DFT results

* VCo3 (Pm-3m): r2SCAN electronic density of states near the Fermi level (within about 0.4 eV) 0.790 states/eV per atom
* In$_4$GaAl$_2$N$_7$ (Cm, no. 8), In-site Hg (Hg$_{In}$) (site 1 of 4), 1 in 8: LDA (remark: doubtful) cell spin magnetic moment 0.296 μB, highest spin moment of any atom 0.107 μB
* Cu$_2$Si (P$\bar{6}$2m, no. 189), neutral vacant Cu site (Va$_{Cu}$) (12-fold site), 27-atom cell: OFR2 electronic density of states near the Fermi level (within about 0.4 eV) 0.269 states/eV per atom
* ordered Mg$_{0.125}$Zn$_{0.875}$O (Cm, no. 8), neutral vacant Zn site (Va$_{Zn}$) (site 5 of 7), 32-atom cell: r2SCAN (remark: doubtful: the moment doesn't fit the electron count, so bands are partly filled on this k-mesh) cell spin magnetic moment 1.751 μB, highest spin moment of any atom 0.425 μB
* Sc$_4$IrCo$_2$ (R$\bar{3}$m, no. 166): LDA electronic density of states near the Fermi level (within about 0.4 eV) 0.627 states/eV per atom
* PtAg (P4/nmm, no. 129), (110) surface plane, 3.9 Å film: r2SCAN avg. NN distance r$_{NN}$ 2.738 Å, z$_{max}$ − z$_{min}$ of the slab's atomic positions 2.038 Å, separation of the closest pair of atoms 2.641 Å
* Nb$_4$Ru$_5$Zn (P4/mmm, no. 123), neutral Nb-on-Ru antisite (Nb$_{Ru}$) (next to 8 Nb and 6 Ru), 40-atom cell, from the pure elements: PBEsol (remark: doubtful: the cell isn't fully relaxed) defect formation energy -0.4 eV
* Fe$_8$NiGa$_3$ (P$\bar{1}$, no. 2), middle pair: SevenNet-l3i5 (machine-learned potential) (remark: doubtful: the cells may differ in a second way, such as a distortion that only some of them made, so their differences needn't come from the stated change) pair interaction energy E$_{int}$ (negative values indicate attraction) -0.019 eV
* MgY$_3$Ir$_2$RhZn$_2$ (Amm2, no. 38), (010) surface plane, 12.3 Å film: PBEsol surface energy per unit area 1.6 J/m2
* BaMgS$_2$ (Pnma, no. 62): PBEsol calculated band gap 2.2 eV
* SrLaCu$_2$Sb$_2$ (P$\bar{3}$m1, no. 164), (11$\bar{2}$0) surface plane, 8.8 Å film: HSE06 calculated band gap 0.0 eV
* ZrTa$_2$SiC$_4$ (P3m1, no. 156), Zr-site Hf (Hf$_{Zr}$), 1 in 4: optB88-vdW electronic density of states near the Fermi level (within about 0.4 eV) 0.436 states/eV per atom
* ordered Ba$_{0.2}$Sr$_{0.8}$O (C2/m, no. 12), (010) surface plane, 3.7 Å film: r2SCAN surface energy per unit area 0.9 J/m2
* YAgS2 (P3m1), (11-20) surface, 8.0 Å film: r2SCAN calculated band gap 2.7 eV
* ZnAl2O4 spinel (Fd-3m), Ru substituting for Al, 1 in 8: HSE06 substitutional energy 5.9 eV
* La$_3$Pt$_2$NiIn$_3$ (P31m, no. 157), neutral Ni-on-Pt antisite (Ni$_{Pt}$), 27-atom cell: r2SCAN average outward breathing displacement of the defect's nearest neighbours -0.027 Å, maximum host-atom displacement 0.057 Å
* Sc$_2$Cu$_4$Ni$_2$Ge (C2/m, no. 12): PBEsol formation energy from the elements -0.4 eV atom⁻¹
* InGaSSe (R3m, no. 160), neutral vacant In site (Va$_{In}$) (next to 1 Ga and 3 S), 32-atom cell, from the pure elements: rVV10 (remark: doubtful) defect formation energy 3.0 eV
* MgHg4STeSe3 (Pm): r2SCAN mean interatomic distance between selenium and its 4 nearest neighbouring atoms 2.662 Å, mean interatomic distance between tellurium and its 4 nearest neighbouring atoms 2.792 Å
* In$_3$GaPAs$_3$ (Cm, no. 8), (010) surface plane, 8.4 Å film: PBEsol E$_{vac}$ − E$_{CBM}$ 4.0 eV
* BaMgAsH (P3m1), (11-20) surface, 4.5 Å film: PBEsol surface energy per unit area 0.8 J/m2
* CaLa$_2$Ir (R$\bar{3}$m, no. 166): PBEsol (remark: without LO-TO splitting) top zone-centre optical mode 136 cm-1
* Hf$_6$ZrN$_7$ (C2/m, no. 12), N-site O (O$_{N}$) (site 3 of 4), 1 in 21: OFR2 (remark: doubtful: it includes the strain energy of another functional's geometry) substitutional energy -0.8 eV
* Ag$_6$Cu (Immm, no. 71): HSE06 volume 17 Å³/atom
* Fe$_{13}$Si$_3$ (Pm$\bar{3}$m, no. 221), neutral C in an interstitial position (C$_{i}$), 32-atom cell: HSE06 electronic density of states near the Fermi level (within about 0.4 eV) 0.388 states/eV per atom, spin polarisation in the vicinity of the Fermi level -41.97 %, cell spin magnetic moment 65.5 μB, highest spin moment of any atom 3.058 μB
* AlB2-type chromium diboride (P6/mmm, no. 191): r2SCAN unit cell dimension a 2.981 Å, unit-cell parameter c 3.055 Å [expt.: a = 2.969, c = 3.066 Å (θ, AlB2 type)]
* Pb$_3$SSe$_2$ (P2$_1$/m, no. 11), neutral vacant Pb site (Va$_{Pb}$) (next to 3 S and 3 Se), 24-atom cell, from the pure elements: HSE06 (remark: doubtful: it includes the strain energy of another functional's geometry) defect formation energy 2.8 eV
* La$_2$O$_3$ (lanthanum(III) oxide) (R$\bar{3}$c, no. 167): r2SCAN formation energy from the elements -3.7 eV atom⁻¹ [expt.: La2O3 (A-type hexagonal, P-3m1): formation enthalpy = -1793.7 kJ/mol]
* CsRbSn$_4$Br$_{10}$ (I422, no. 97): vdW-DF-cx volume 32 Å³/atom
* MgScNb$_2$N$_4$ (P2/m, no. 10), N-site C (C$_{N}$) (next to 2 Mg, 3 Nb and 1 Sc), 1 in 16: r²SCAN+D3(BJ) (remark: doubtful: the cell isn't fully relaxed) electronic density of states near the Fermi level (within about 0.4 eV) 0.190 states/eV per atom
* GeO (germanium(II) oxide) (Pmn2$_1$, no. 31), sheet, 1 layer: HSE06 E$_{vac}$ − E$_{CBM}$ 2.6 eV
* FrVTe2 (C2/c), (001) surface, 5.6 Å film: r²SCAN+D3(BJ) highest spin moment of any atom 2.190 μB